Simulation summary

We ran r2SCAN+rVV10 on sulvanite Cu3VS4 (space group P-43m) and found that its density is 4.04 g/cm³, its energy above competing phases is -98 meV/atom and its cohesive energy is 4.40 eV/atom. In experiments on it, the density is 3.86 g/cm³ (sulvanite).
When Ba2Pd3Ge (space group No. 166) is calculated with r²SCAN, the density is 8.36 g/cm³, the energy above competing phases is 146 meV/atom, the cohesive energy is 3.96 eV/atom and the states at Fermi level is 0.64 per eV per atom.
We ran r²SCAN on ZnO and found that its density is 5.70 g/cm³, its energy above competing phases is -968 meV/atom and its cohesive energy is 3.77 eV/atom. Experimentally, it has a density of 5.61 g/cm³ (bulk) and a cohesive energy of 3.7563 eV per atom (hexagonal, 0 K).
We ran r²SCAN on KIr2P2 (space group No. 139) and found that its density is 7.96 g/cm³, its cohesive energy is 5.12 eV/atom and its states at Fermi level is 0.22 per eV per atom.
We ran r²SCAN on WRe47 (space group No. 189) and found that its density is 20.97 g/cm³, its energy above competing phases is 15 meV/atom and its states at Fermi level is 0.72 per eV per atom.
We ran r2SCAN+D4 on tetragonal BiOBr (space group No. 129) and found that its density is 7.97 g/cm³ and its energy above competing phases is -79 meV/atom. In the lab, BiOBr (P4/nmm) shows a density of 8.08 g/cm³ (tetragonal, 298 K).
We ran r²SCAN on ZrAu2Zn (space group Fm-3m) and found that its density is 12.86 g/cm³, its energy above competing phases is -2 meV/atom, its cohesive energy is 4.01 eV/atom and its states at Fermi level is 0.38 per eV per atom.
When Cu7Hg2Ga7Cl32 (space group No. 1) is calculated with r²SCAN, the density is 3.31 g/cm³, the energy above competing phases is 36 meV/atom and the cohesive energy is 2.88 eV/atom.
When Y8N7 (space group No. 225) is calculated with r2SCAN+rVV10, the density is 5.73 g/cm³, the energy above competing phases is 19 meV/atom, the cohesive energy is 6.44 eV/atom and the states at Fermi level is 0.16 per eV per atom.
When GdNi2B2C (space group I4/mmm) is calculated with r²SCAN, the density is 7.84 g/cm³, the energy above competing phases is -29 meV/atom, the cohesive energy is 6.08 eV/atom and the states at Fermi level is 0.41 per eV per atom.
When LiSrPd (space group No. 71) is calculated with r²SCAN, the density is 4.46 g/cm³, the cohesive energy is 2.83 eV/atom and the states at Fermi level is 0.39 per eV per atom.
When ZnBeAlF7 (space group No. 11) is calculated with r²SCAN, the density is 3.42 g/cm³ and the cohesive energy is 4.84 eV/atom.